{"compound": "titanium at the coincidence-lattice interface of copper (111) with the oxygen-terminated (0001) face of α-phase Al2O3", "system": "site of lowest segregation energy, one solute atom per 0.72 nm², near-coincidence match of 13:4 surface cells, in-plane rotation 13.9°, misfit accommodated by straining Al2O3 -4.2% and -4.2%", "method": "r2SCAN meta-GGA", "remark": "an idealized interface, with no sites tried inside the Al2O3; a lower, rearranged form isn't counted; the host has moments that may be an artifact", "minimum Ti-O distance from the solute [Å]": 1.79, "QTAIM charge of the Ti solute [e]": 1.96, "Hirshfeld-partitioned magnetic moment of solute Ti [μB]": 0.00, "titanium solute atomic volume from Voronoi analysis [Å3]": 10.5}